Calculated properties

Within r2SCAN + spin-orbit coupling, Ba₃Al₄O₉ in P1̄, #2 is found to have a r2SCAN gap with the coupling of 4.41 eV. Er₂CuB₄O₁₀ in P2₁/c, #14 was studied in hybrid DFT (HSE06) (remark: 4f levels left out), where its computed band gap equals 3.8 eV. Y4CBiSb in Cmcm was studied in r2SCAN+rVV10, where its magnetisation equals 0.069 T and its spin polarisation at Fermi level equals 34 %. Within DFT (r2SCAN), Ti3GaC in P2/m is found to have an electrons per atom (filled shells, C 2p) of 3.4 and a band centre from the Fermi level (filled shells, C 2p) of -3.82 eV.